{"formula": "SnIn₂Zr₅", "sg": "I4/mcm", "case": "substitutional Pb impurity at the In site (Pb(In)), sublattice concentration 1/8", "xc": "r2SCAN+rVV10", "substitution energy [eV]": -0.15}
{"formula": "Fe3Pd5", "sg": "P4/mmm", "case": "(110) surface, 3.8 Å film", "xc": "HSEsol", "density of states within about 0.2 eV of the Fermi level [states/eV per atom]": 0.351, "spin polarisation near the Fermi level [%]": -24.74, "largest spin moment on one atom [μB]": 3.547}
{"formula": "NbWRu2O8", "sg": "Pmmm", "xc": "r2SCAN", "density of states within about 0.4 eV of the Fermi level [states/eV per atom]": 0.559}
{"formula": "RhIr₂Nb", "sg": "P4/mmm", "case": "neutral C interstitial defect (Cᵢ), 32 atoms/cell", "xc": "r2SCAN", "largest shift of a host atom [Å]": 0.076}
{"formula": "MoCo8", "sg": "I4/mmm", "case": "(001) surface, 7.0 Å film", "xc": "BEEF-vdW", "remark": "doubtful", "theoretical band gap [eV]": 0.00}
{"formula": "(112̄0)-oriented CuCaAs surface", "sg": "P6̄m2", "case": "6.1-Å-thick slab", "xc": "r2SCAN", "surface energy [J/m2]": 1.12}
{"formula": "FeSi", "sg": "Pm-3m", "case": "Sn substituting for Fe, 1 in 16", "xc": "PBEsol", "substitution energy [eV]": 6.98}
{"formula": "TaGe2", "sg": "P3212", "case": "Si substituting for Ge, 1 in 18", "xc": "r2SCAN", "density of states within about 0.4 eV of the Fermi level [states/eV per atom]": 0.300}
{"formula": "(110)-oriented CrW₄Ta₃ surface", "sg": "P4/mmm", "case": "8.9-Å-thick slab", "xc": "r2SCAN", "work function [eV]": 4.78}
{"formula": "(110)-oriented NiSbO₂ surface", "sg": "C222₁", "case": "8.8-Å-thick slab", "xc": "PBEsol", "surface energy [J/m2]": 0.33}
{"formula": "stannite Cu2ZnGeSe4", "sg": "I-42m", "case": "Sb substituting for Se, 1 in 16", "xc": "r2SCAN+D3(BJ)+SOC", "remark": "doubtful: it includes the strain energy of another functional's geometry", "substitution energy [eV]": 1.41}
{"formula": "Ru₃CoV₄", "sg": "Im3̄m", "xc": "PBEsol", "formation energy [eV/atom]": -0.18}
{"formula": "Ag₂Au₃", "sg": "P4/m", "case": "neutral interstitial Ag (Agᵢ), 30 atoms/cell", "xc": "HSE06", "density of states within about 0.4 eV of the Fermi level [states/eV per atom]": 0.223}
{"formula": "Ru₄WTi₃", "sg": "R3̄m", "xc": "r2SCAN", "density of states within about 0.2 eV of the Fermi level [states/eV per atom]": 1.010}
{"formula": "Al₂ScN₃", "sg": "P3m1", "case": "neutral missing Al atom (v(Al)) (site 2 of 4), 48 atoms per supercell, pure elements as reference", "xc": "SevenNet-0 (machine-learned potential)", "formation energy [eV]": 8.38}
{"formula": "Ti2Ag3", "sg": "P4/nmm", "case": "(100) surface, 10.0 Å film", "xc": "HSE06", "theoretical band gap [eV]": 0.00}